Simulation summary

| Compound | System | Theory | Remark | Result |
|---|---|---|---|---|
| aqueous Al-N scission with HBr as the etching species (Al(OH)2(H2O)-NHAl(OH)2(H2O) cluster for AlN) | 3 more waters included explicitly, 1 mol dm⁻³ etchant with its components already associated, proceeds directly with no adduct | ωB97M-V/SMD//B3LYP-D4 | this method missed its lab check; includes the metal's uptake of water; the metal may hold too few waters; forms with a further bridge, which can be much lower, were left out | Gibbs energy of the reactant complex relative to the separated reactants (25 °C) -36.5 kJ/mol; Gibbs energy of the transition state relative to the separated reactants (Al-Br forms and Al-N breaks, 25 °C) 31.4 kJ/mol; Gibbs energy of the product complex relative to the separated reactants (25 °C) -58.4 kJ/mol |
| aqueous cleavage of the Si-N bond of Si(NHSiH3)3-NH2 (a cluster model of silicon nitride) by H2O2 (keeping its O-O bond) | plus 3 explicit H2O, etchant conc. 1 M, proceeding associatively | r²SCAN-D4/SMD//B3LYP-D4 | this method missed its lab check | Gibbs energy of the reactant complex relative to the separated reactants (25 °C) 15.5 kJ/mol; Gibbs energy of the first transition state relative to the separated reactants (Si-O forms, 25 °C) 44.2 kJ/mol; Gibbs energy of the intermediate relative to the separated reactants (adduct, 25 °C) 5.2 kJ/mol; Gibbs energy of the second transition state relative to the separated reactants (Si-N breaks, 25 °C) 11.6 kJ/mol; Gibbs energy of the product complex relative to the separated reactants (25 °C) -32.5 kJ/mol |
| the aqueous cleavage of the Si-N bond of Si(OH)3-NHSi(CH3)3 (a cluster model of SiCN) by HF2⁻ | 3 further explicit waters, etchant at 1 mol/L, associative path | LC-ωPBE-D3(BJ)/SMD//B3LYP-D4 | this method missed its lab check | Gibbs energy of the reactant complex relative to the separated reactants (25 °C) 16.4 kJ/mol; Gibbs energy of the first transition state relative to the separated reactants (Si-F forms, 25 °C) 48.2 kJ/mol; Gibbs energy of the intermediate relative to the separated reactants (adduct, 25 °C) -0.8 kJ/mol; Gibbs energy of the second transition state relative to the separated reactants (Si-N breaks, 25 °C) 10.9 kJ/mol; Gibbs energy of the product complex relative to the separated reactants (25 °C) -22.8 kJ/mol |
| acid-hydrolytic rupture of the Si–N linkage of Si(NH2)2(OH)-NHSiH3 (a molecular model of silicon nitride) by H3O⁺ in aqueous media | no further explicit waters, etchant at 1 mol/L, associative path | r²SCAN-D4/SMD//B3LYP-D4 | this method missed its lab check; with so few waters the separated reactants lie too high, so the etchant seems too reactive | Gibbs energy of the reactant complex relative to the separated reactants (25 °C) -91.2 kJ/mol; Gibbs energy of the first transition state relative to the separated reactants (Si-O forms and H transfer, 25 °C) -27.7 kJ/mol; Gibbs energy of the first intermediate relative to the separated reactants (adduct, 25 °C) -142.5 kJ/mol; Gibbs energy of the second transition state relative to the separated reactants (H transfer, 25 °C) -29.9 kJ/mol; Gibbs energy of the second intermediate relative to the separated reactants (adduct, 25 °C) -118.8 kJ/mol; Gibbs energy of the third transition state relative to the separated reactants (Si-N breaks, 25 °C) -99.2 kJ/mol |
| wet-etch reaction in which HF in water breaks the Si-Si bond of silicon modeled as a SiH2(SiH3)-SiH3 cluster | 3 more waters included explicitly, 1 mol dm⁻³ etchant, proceeds directly with no adduct | ωB97M-V/SMD//B3LYP-D4 | this method missed its lab check | Gibbs energy of the reactant complex relative to the separated reactants (25 °C) 28.6 kJ/mol; Gibbs energy of the transition state relative to the separated reactants (Si-F forms, Si-Si breaks and 3 H transfers, 25 °C) 103.8 kJ/mol; Gibbs energy of the product complex relative to the separated reactants (25 °C) -52.4 kJ/mol |
| aqueous cleavage of the Si-N bond of Si(SiH3)(NH2)2-NHSiH3 (a cluster model of silicon-rich nitride) by water (helped by H3PO4) | plus 3 explicit H2O, etchant conc. 1 M, proceeding associatively | ωB97M-V/C-PCM//B3LYP-D4 | this method missed its lab check | Gibbs energy of the reactant complex relative to the separated reactants (25 °C) 4.3 kJ/mol; Gibbs energy of the first transition state relative to the separated reactants (Si-O forms, 25 °C) 37.6 kJ/mol; Gibbs energy of the first intermediate relative to the separated reactants (adduct, 25 °C) 9.6 kJ/mol; Gibbs energy of the second transition state relative to the separated reactants (2 H transfers, 25 °C) 17.7 kJ/mol; Gibbs energy of the second intermediate relative to the separated reactants (adduct, 25 °C) -38.0 kJ/mol; Gibbs energy of the third transition state relative to the separated reactants (H transfer, 25 °C) 13.0 kJ/mol |
| aqueous-phase rupture of the Si–O linkage in Si(OH)2F-OSiH3, a cluster mimicking SiO2, by HF2⁻ in the presence of NH4⁺ | microsolvated by 3 additional H2O, c(preassociated etchant) = 1 mol/L, associative path | ωB97M-V/C-PCM//B3LYP-D4 | this method missed its lab check | Gibbs energy of the reactant complex relative to the separated reactants (25 °C) 9.6 kJ/mol; Gibbs energy of the first transition state relative to the separated reactants (Si-F forms and H transfer, 25 °C) 29.7 kJ/mol; Gibbs energy of the intermediate relative to the separated reactants (adduct, 25 °C) 15.5 kJ/mol; Gibbs energy of the second transition state relative to the separated reactants (Si-O breaks and H transfer, 25 °C) 39.7 kJ/mol; Gibbs energy of the product complex relative to the separated reactants (25 °C) -1.7 kJ/mol |
| Si-O bond breaking by H2O in the water-solvated Si(OSiH3)3-OSiH3 cluster model of SiO2 | 3 additional explicit water molecules, pure water, associative mechanism | ωB97M-V/SMD//B3LYP-D4 | this method missed its lab check | Gibbs energy of the reactant complex relative to the separated reactants (25 °C) 29.3 kJ/mol; Gibbs energy of the first intermediate relative to the separated reactants (adduct, 25 °C) 60.8 kJ/mol; Gibbs energy of the second intermediate relative to the separated reactants (adduct, 25 °C) 89.0 kJ/mol; Gibbs energy of the product complex relative to the separated reactants (25 °C) 31.5 kJ/mol |
| Ge–Ge scission by HF in aqueous media (germanium modeled as the Ge(GeH3)2F–GeH3 cluster) | 3 more waters included explicitly, 1 mol dm⁻³ etchant, proceeds directly with no adduct | ωB97M-V/SMD//B3LYP-D4 | this method missed its lab check | Gibbs energy of the reactant complex relative to the separated reactants (25 °C) 23.3 kJ/mol; Gibbs energy of the transition state relative to the separated reactants (Ge-F forms, Ge-Ge breaks and 4 H transfers, 25 °C) 145.7 kJ/mol; Gibbs energy of the product complex relative to the separated reactants (25 °C) 11.0 kJ/mol |
| oxidation by aqueous H2O2 of the Si–Si bond in silicon modeled as a Si(SiH3)(OH)2–SiH3 cluster | multistep oxidation in 1 M etchant with 3 extra explicit solvent waters | ωB97M-V/SMD//B3LYP-D4 | this method missed its lab check | Gibbs energy of the reactant complex relative to the separated reactants (25 °C) 20.6 kJ/mol; Gibbs energy of the first intermediate relative to the separated reactants (adduct, 25 °C) 73.6 kJ/mol; Gibbs energy of the second transition state relative to the separated reactants (H transfer, 25 °C) 81.9 kJ/mol; Gibbs energy of the second intermediate relative to the separated reactants (adduct, 25 °C) 45.9 kJ/mol; Gibbs energy of the third transition state relative to the separated reactants (Si-O forms, Si-Si breaks, O-O breaks and 3 H transfers, 25 °C) 86.6 kJ/mol; Gibbs energy of the product complex relative to the separated reactants (25 °C) -533.6 kJ/mol |
| the aqueous cleavage of the Al-O bond of Al(OH)2(H2O)-OAl(OH)2(H2O) (a cluster model of Al2O3) by HO2⁻ (keeping its O-O bond) | 3 further explicit waters, etchant at 1 mol/L, a path on which the metal first binds the new group | PBE0-D3(BJ)/SMD//B3LYP-D4 | this method missed its lab check; includes the metal's uptake of water; the metal may hold too few waters; forms with a further bridge, which can be much lower, were left out | Gibbs energy of the reactant complex relative to the separated reactants (25 °C) -61.6 kJ/mol; Gibbs energy of the first intermediate relative to the separated reactants (with the bond whole and a new group other than water on the metal, 25 °C) -24.8 kJ/mol; Gibbs energy of the second intermediate relative to the separated reactants (with the bond whole and a new group other than water on the metal, 25 °C) -45.0 kJ/mol; Gibbs energy of the third transition state relative to the separated reactants (3 H transfers, 25 °C) -26.1 kJ/mol; Gibbs energy of the third intermediate relative to the separated reactants (with the bond whole and a new group other than water on the metal, 25 °C) -58.5 kJ/mol; Gibbs energy of the fourth transition state relative to the separated reactants (Al-O breaks, 25 °C) -7.2 kJ/mol |
| hydrolysis of the Si–N bond in the silicon nitride cluster model Si(NHSiH3)3-NH2 by water in aqueous solution | 3 additional explicit water molecules, pure water, associative mechanism | ωB97M-V/C-PCM//B3LYP-D4 | this method missed its lab check | Gibbs energy of the reactant complex relative to the separated reactants (25 °C) 21.1 kJ/mol; Gibbs energy of the first transition state relative to the separated reactants (Si-O forms, 25 °C) 94.1 kJ/mol; Gibbs energy of the intermediate relative to the separated reactants (adduct, 25 °C) 9.3 kJ/mol; Gibbs energy of the product complex relative to the separated reactants (25 °C) -25.7 kJ/mol |
| the aqueous cleavage of the Si-N bond of Si(NHSiH3)2(NH2)-NHSiH3 (a cluster model of silicon nitride) by HF | 3 further explicit waters, etchant at 1 mol/L, associative path | ωB97M-V/C-PCM//B3LYP-D4 | this method missed its lab check | Gibbs energy of the reactant complex relative to the separated reactants (25 °C) 10.0 kJ/mol; Gibbs energy of the first transition state relative to the separated reactants (Si-F forms, 25 °C) 26.5 kJ/mol; Gibbs energy of the first intermediate relative to the separated reactants (adduct, 25 °C) -37.7 kJ/mol; Gibbs energy of the second transition state relative to the separated reactants (2 H transfers, 25 °C) 31.1 kJ/mol; Gibbs energy of the second intermediate relative to the separated reactants (adduct, 25 °C) -5.7 kJ/mol; Gibbs energy of the third transition state relative to the separated reactants (Si-N breaks, 25 °C) -3.2 kJ/mol |
| NH3-assisted hydrolysis of the Si–Si bond in the silicon cluster model Si(SiH3)2(OH)-SiH3 in aqueous solution | plus 3 explicit H2O, etchant conc. 1 M, proceeding associatively | LC-ωPBE-D3(BJ)/SMD//B3LYP-D4 | this method missed its lab check | Gibbs energy of the reactant complex relative to the separated reactants (25 °C) 16.5 kJ/mol; Gibbs energy of the first transition state relative to the separated reactants (Si-O forms and H transfer, 25 °C) 68.0 kJ/mol; Gibbs energy of the first intermediate relative to the separated reactants (adduct, 25 °C) 59.6 kJ/mol; Gibbs energy of the second intermediate relative to the separated reactants (with the bond broken and a new group on the center, 25 °C) 53.7 kJ/mol; Gibbs energy of the third transition state relative to the separated reactants (H transfer, 25 °C) 51.9 kJ/mol; Gibbs energy of the product complex relative to the separated reactants (25 °C) -62.8 kJ/mol |
| Si–O bond breaking mediated by two HF in the SiO2 model compound SiF3-OSi(OH)3 in water | microsolvated by 3 additional H2O, c(preassociated etchant) = 1 mol/L, associative path | ωB97M-V/C-PCM//B3LYP-D4 | this method missed its lab check | Gibbs energy of the reactant complex relative to the separated reactants (25 °C) 23.4 kJ/mol; Gibbs energy of the first transition state relative to the separated reactants (Si-F forms and H transfer, 25 °C) 52.7 kJ/mol; Gibbs energy of the first intermediate relative to the separated reactants (adduct, 25 °C) 11.8 kJ/mol; Gibbs energy of the second transition state relative to the separated reactants (Si-F forms and H transfer, 25 °C) 43.6 kJ/mol; Gibbs energy of the second intermediate relative to the separated reactants (adduct, 25 °C) 26.3 kJ/mol; Gibbs energy of the third transition state relative to the separated reactants (H transfer, 25 °C) 27.7 kJ/mol |
| wet-etch step in which aqueous F⁻ breaks the Si-C bond of the SiC or SiCO model cluster Si(OH)3-CH2SiH3 | no further explicit waters, etchant at 1 mol/L, associative path | PBE0-D3(BJ)/SMD//B3LYP-D4 | this method missed its lab check; with so few waters the separated reactants lie too high, so the etchant seems too reactive | Gibbs energy of the reactant complex relative to the separated reactants (25 °C) -38.8 kJ/mol; Gibbs energy of the first transition state relative to the separated reactants (Si-F forms, 25 °C) -6.7 kJ/mol; Gibbs energy of the intermediate relative to the separated reactants (adduct, 25 °C) -27.0 kJ/mol; Gibbs energy of the second transition state relative to the separated reactants (Si-C breaks and H transfer, 25 °C) 50.5 kJ/mol; Gibbs energy of the product complex relative to the separated reactants (25 °C) -101.3 kJ/mol |
| Ga-As bond oxidation in an aqueous medium with Br2 as the oxidizing agent (GaAs represented by a GaCl2(H2O)-AsH2 cluster) | multistep oxidation in 1 M etchant with 3 extra explicit solvent waters | PBE0-D3(BJ)/SMD//B3LYP-D4 | this method missed its lab check; includes the metal's uptake of water; the metal may hold too few waters | Gibbs energy of the reactant complex relative to the separated reactants (25 °C) -1.1 kJ/mol; Gibbs energy of the first transition state relative to the separated reactants (As-Br forms and Br-Br breaks, 25 °C) 4.8 kJ/mol; Gibbs energy of the first intermediate relative to the separated reactants (with the bond whole and no new group other than water on the metal after the oxidant has split, 25 °C) -127.8 kJ/mol; Gibbs energy of the second transition state relative to the separated reactants (As-O forms, As-Br breaks and H transfer, 25 °C) -25.1 kJ/mol; Gibbs energy of the second intermediate relative to the separated reactants (with the bond whole and no new group other than water on the metal after the oxidant has split, 25 °C) -135.1 kJ/mol; Gibbs energy of the third intermediate relative to the separated reactants (with the bond whole and no new group other than water on the metal after the oxidant has split, 25 °C) -140.4 kJ/mol |
| aqueous cleavage of the Ta-N bond of TaO(OH)2-NHTaO(OH)2 (a cluster model of the oxidised surface of a nitride of Ta) by HO2⁻ (keeping its O-O bond) | microsolvated by 3 extra waters, 1 mol/L etchant, metal binds the entering ligand first | PBE0-D3(BJ)/SMD//B3LYP-D4 | this method missed its lab check; includes the metal's uptake of water; the metal may hold too few waters; forms with a further bridge, which can be much lower, were left out | Gibbs energy of the reactant complex relative to the separated reactants (25 °C) -139.3 kJ/mol; Gibbs energy of the first transition state relative to the separated reactants (Ta-O forms and H transfer, 25 °C) -82.6 kJ/mol; Gibbs energy of the intermediate relative to the separated reactants (with the bond whole and a new group other than water on the metal, 25 °C) -148.3 kJ/mol; Gibbs energy of the second transition state relative to the separated reactants (Ta-N breaks, 25 °C) -102.9 kJ/mol; Gibbs energy of the product complex relative to the separated reactants (25 °C) -162.9 kJ/mol |
| the aqueous cleavage of the Si-O bond of Si(OH)3-OAl(OH)2(H2O) (a cluster model of a silicate of Al) by acid hydrolysis with H3O⁺ | 3 further explicit waters, etchant at 1 mol/L, associative path | PBE0-D3(BJ)/SMD//B3LYP-D4 | this method missed its lab check; includes the metal's uptake of water; the metal may hold too few waters; forms with a further bridge, which can be much lower, were left out | Gibbs energy of the reactant complex relative to the separated reactants (25 °C) -21.6 kJ/mol; Gibbs energy of the first intermediate relative to the separated reactants (adduct, 25 °C) 47.7 kJ/mol; Gibbs energy of the second transition state relative to the separated reactants (H transfer, 25 °C) 59.7 kJ/mol; Gibbs energy of the second intermediate relative to the separated reactants (adduct, 25 °C) 47.9 kJ/mol; Gibbs energy of the third transition state relative to the separated reactants (Si-O breaks, 25 °C) 52.3 kJ/mol; Gibbs energy of the product complex relative to the separated reactants (25 °C) 0.0 kJ/mol |
| the aqueous cleavage of the Si-As bond of Si(OH)3-AsH2 (a cluster model of arsenic-doped silicon) by water | 3 further explicit waters, in pure water, associative path | LC-ωPBE-D3(BJ)/SMD//B3LYP-D4 | this method missed its lab check | Gibbs energy of the reactant complex relative to the separated reactants (25 °C) 10.7 kJ/mol; Gibbs energy of the first intermediate relative to the separated reactants (adduct, 25 °C) 61.5 kJ/mol; Gibbs energy of the second transition state relative to the separated reactants (Si-As breaks, 25 °C) 79.3 kJ/mol; Gibbs energy of the second intermediate relative to the separated reactants (with the bond broken and a new group on the center, 25 °C) 67.4 kJ/mol; Gibbs energy of the product complex relative to the separated reactants (25 °C) -62.1 kJ/mol |
| Si–O bond cleavage in Si(OH)3-OZr(OH)3 (zirconium silicate cluster model) by H3PO4 in aqueous solution | plus 3 explicit H2O, etchant conc. 1 M, proceeding associatively | PBE0-D3(BJ)/SMD//B3LYP-D4 | this method missed its lab check; includes the metal's uptake of water; the metal may hold too few waters; forms with a further bridge, which can be much lower, were left out | Gibbs energy of the reactant complex relative to the separated reactants (25 °C) -53.5 kJ/mol; Gibbs energy of the first transition state relative to the separated reactants (Si-O forms, 25 °C) 9.0 kJ/mol; Gibbs energy of the intermediate relative to the separated reactants (adduct, 25 °C) 5.2 kJ/mol; Gibbs energy of the second transition state relative to the separated reactants (Si-O breaks, 25 °C) 21.0 kJ/mol; Gibbs energy of the product complex relative to the separated reactants (25 °C) -14.0 kJ/mol |
| reaction of HF with the Si native oxide cluster model Si(OSiH3)(SiH3)2-H in water, breaking the Si–H bond | plus 3 explicit H2O, etchant conc. 1 M, proceeding associatively | LC-ωPBE-D3(BJ)/SMD//B3LYP-D4 | this method missed its lab check | Gibbs energy of the reactant complex relative to the separated reactants (25 °C) 31.8 kJ/mol; Gibbs energy of the first transition state relative to the separated reactants (Si-F forms and 2 H transfers, 25 °C) 51.3 kJ/mol; Gibbs energy of the intermediate relative to the separated reactants (adduct, 25 °C) 43.1 kJ/mol; Gibbs energy of the second transition state relative to the separated reactants (Si-H breaks and H transfer, 25 °C) 74.8 kJ/mol; Gibbs energy of the product complex relative to the separated reactants (25 °C) -47.9 kJ/mol |
| rupture of the silicon–carbon bond of the low-k organosilicate model compound Si(OH)3-CH3 by the OH⁻ anion in an aqueous medium | plus 3 explicit H2O, etchant conc. 1 M, proceeding associatively | LC-ωPBE-D3(BJ)/SMD//B3LYP-D4 | this method missed its lab check | Gibbs energy of the reactant complex relative to the separated reactants (25 °C) 7.7 kJ/mol; Gibbs energy of the first transition state relative to the separated reactants (Si-O forms, 25 °C) 60.3 kJ/mol; Gibbs energy of the intermediate relative to the separated reactants (adduct, 25 °C) 45.3 kJ/mol; Gibbs energy of the second transition state relative to the separated reactants (Si-C breaks and H transfer, 25 °C) 142.1 kJ/mol; Gibbs energy of the product complex relative to the separated reactants (25 °C) -92.5 kJ/mol |
| wet-etch reaction in which HF in water breaks the Si-Si bond of silicon modeled as a SiH2(OH)-SiH2SiH3 cluster | plus 3 explicit H2O, etchant conc. 1 M, proceeding associatively | LC-ωPBE-D3(BJ)/SMD//B3LYP-D4 | this method missed its lab check | Gibbs energy of the reactant complex relative to the separated reactants (25 °C) 21.3 kJ/mol; Gibbs energy of the first transition state relative to the separated reactants (Si-F forms and H transfer, 25 °C) 59.3 kJ/mol; Gibbs energy of the first intermediate relative to the separated reactants (adduct, 25 °C) 51.9 kJ/mol; Gibbs energy of the second transition state relative to the separated reactants (Si-Si breaks, 25 °C) 94.1 kJ/mol; Gibbs energy of the second intermediate relative to the separated reactants (with the bond broken and a new group on the center, 25 °C) 80.1 kJ/mol; Gibbs energy of the product complex relative to the separated reactants (25 °C) -82.7 kJ/mol |
| water attack with Si–N bond rupture, facilitated by H3PO4 in aqueous solution, on SiF-NH at a corner of the Si4(NH)6 cage (a silicon nitride cluster with H on all other corners) | plus 3 explicit H2O, etchant conc. 1 M, proceeding associatively | ωB97M-V/SMD//B3LYP-D4 | this method missed its lab check | Gibbs energy of the reactant complex relative to the separated reactants (25 °C) 13.0 kJ/mol; Gibbs energy of the first transition state relative to the separated reactants (Si-O forms, 25 °C) 23.0 kJ/mol; Gibbs energy of the first intermediate relative to the separated reactants (adduct, 25 °C) 5.2 kJ/mol; Gibbs energy of the second intermediate relative to the separated reactants (adduct, 25 °C) -11.0 kJ/mol; Gibbs energy of the third intermediate relative to the separated reactants (adduct, 25 °C) -40.3 kJ/mol; Gibbs energy of the fourth transition state relative to the separated reactants (Si-N breaks, 25 °C) -34.8 kJ/mol |
| Si–N bond cleavage by H2O, aided by H2PO4⁻(aq), in the Si(NHSiH3)2(OH)-NHSiH3 cluster model of silicon nitride | plus 3 explicit H2O, etchant conc. 1 M, proceeding associatively | ωB97M-V/SMD//B3LYP-D4 | this method missed its lab check | Gibbs energy of the reactant complex relative to the separated reactants (25 °C) 18.7 kJ/mol; Gibbs energy of the first transition state relative to the separated reactants (Si-O forms, 25 °C) 75.9 kJ/mol; Gibbs energy of the first intermediate relative to the separated reactants (adduct, 25 °C) 62.2 kJ/mol; Gibbs energy of the second transition state relative to the separated reactants (H transfer, 25 °C) 63.1 kJ/mol; Gibbs energy of the second intermediate relative to the separated reactants (adduct, 25 °C) 35.9 kJ/mol; Gibbs energy of the product complex relative to the separated reactants (25 °C) -10.7 kJ/mol |
| the aqueous cleavage of the Si-N bond of Si(OSiH3)(NH2)2-NHSiH3 (a cluster model of silicon oxynitride) by OH⁻ | 3 further explicit waters, etchant at 1 mol/L, associative path | ωB97M-V/C-PCM//B3LYP-D4 | this method missed its lab check | Gibbs energy of the reactant complex relative to the separated reactants (25 °C) 34.4 kJ/mol; Gibbs energy of the first transition state relative to the separated reactants (Si-O forms, 25 °C) 54.9 kJ/mol; Gibbs energy of the first intermediate relative to the separated reactants (adduct, 25 °C) 16.9 kJ/mol; Gibbs energy of the second transition state relative to the separated reactants (H transfer, 25 °C) 57.9 kJ/mol; Gibbs energy of the second intermediate relative to the separated reactants (adduct, 25 °C) 62.5 kJ/mol; Gibbs energy of the product complex relative to the separated reactants (25 °C) -15.0 kJ/mol |
| aqueous Si-O scission with H3PO4 as the etching species (Si(OSiH3)2(OH)-OH cluster for SiO2) | plus 3 explicit H2O, etchant conc. 1 M, proceeding associatively | LC-ωPBE-D3(BJ)/SMD//B3LYP-D4 | this method missed its lab check | Gibbs energy of the reactant complex relative to the separated reactants (25 °C) 15.9 kJ/mol; Gibbs energy of the first transition state relative to the separated reactants (Si-O forms, 25 °C) 52.8 kJ/mol; Gibbs energy of the first intermediate relative to the separated reactants (adduct, 25 °C) 43.1 kJ/mol; Gibbs energy of the second intermediate relative to the separated reactants (adduct, 25 °C) 57.3 kJ/mol; Gibbs energy of the third transition state relative to the separated reactants (Si-O breaks, 25 °C) 61.7 kJ/mol; Gibbs energy of the product complex relative to the separated reactants (25 °C) 21.0 kJ/mol |
| the aqueous cleavage of the Si-C bond of Si(OH)3-C(SiH3)3 (a cluster model of SiC or SiCO) by F⁻ | 3 further explicit waters, etchant at 1 mol/L, associative path | PBE0-D3(BJ)/SMD//B3LYP-D4 | this method missed its lab check | Gibbs energy of the reactant complex relative to the separated reactants (25 °C) 2.1 kJ/mol; Gibbs energy of the first transition state relative to the separated reactants (Si-F forms, 25 °C) 53.4 kJ/mol; Gibbs energy of the intermediate relative to the separated reactants (adduct, 25 °C) 45.3 kJ/mol; Gibbs energy of the second transition state relative to the separated reactants (Si-C breaks and H transfer, 25 °C) 78.0 kJ/mol; Gibbs energy of the product complex relative to the separated reactants (25 °C) -42.9 kJ/mol |
| aqueous Si-O scission with HF as the etching species (Si(OSiH3)(OH)2-OSiH3 cluster for SiO2) | no further explicit waters, etchant at 1 mol/L, associative path | ωB97M-V/SMD//B3LYP-D4 | this method missed its lab check | Gibbs energy of the reactant complex relative to the separated reactants (25 °C) 10.4 kJ/mol; Gibbs energy of the first transition state relative to the separated reactants (Si-F forms and H transfer, 25 °C) 98.6 kJ/mol; Gibbs energy of the intermediate relative to the separated reactants (adduct, 25 °C) 8.7 kJ/mol; Gibbs energy of the second transition state relative to the separated reactants (Si-O breaks and H transfer, 25 °C) 97.1 kJ/mol; Gibbs energy of the product complex relative to the separated reactants (25 °C) -3.3 kJ/mol |
| aqueous Si-O scission with the H3PO4/H3O⁺ pair as the etchant (Si(OSiH3)(OH)2-OSiH3 cluster for SiO2) | microsolvated by 3 additional H2O, c(preassociated etchant) = 1 mol/L, associative path | ωB97M-V/SMD//B3LYP-D4 | this method missed its lab check | Gibbs energy of the reactant complex relative to the separated reactants (25 °C) 20.8 kJ/mol; Gibbs energy of the first transition state relative to the separated reactants (Si-O forms, 25 °C) 60.1 kJ/mol; Gibbs energy of the first intermediate relative to the separated reactants (adduct, 25 °C) 53.3 kJ/mol; Gibbs energy of the second transition state relative to the separated reactants (H transfer, 25 °C) 65.1 kJ/mol; Gibbs energy of the second intermediate relative to the separated reactants (adduct, 25 °C) 64.6 kJ/mol; Gibbs energy of the product complex relative to the separated reactants (25 °C) 36.0 kJ/mol |
| the aqueous cleavage of the Si-O bond of SiH3-OH by H3PO4 | 3 further explicit waters, etchant at 1 mol/L, associative path | PBE0-D3(BJ)/SMD//B3LYP-D4 | this method missed its lab check | Gibbs energy of the reactant complex relative to the separated reactants (25 °C) 8.3 kJ/mol; Gibbs energy of the first transition state relative to the separated reactants (Si-O forms and 2 H transfers, 25 °C) 54.8 kJ/mol; Gibbs energy of the intermediate relative to the separated reactants (adduct, 25 °C) 27.4 kJ/mol; Gibbs energy of the product complex relative to the separated reactants (25 °C) 1.5 kJ/mol |